DFT results

LDA predicts that Ga1 Si1 Ti1 (Cmcm) (under biaxial strain of -1.2% in the (001) plane) has a density of states within about 0.2 eV of the Fermi level of 0.499 states/eV per atom, an energy relative to the unstrained cell of 3.179 meV/atom and a mean in-plane stress, positive in tension of -3.123 GPa.
optPBE-vdW predicts that Nb1 Rh1 (Pm-3m) (remark: without LO-TO splitting) has a highest zone-center phonon of 46 cm-1.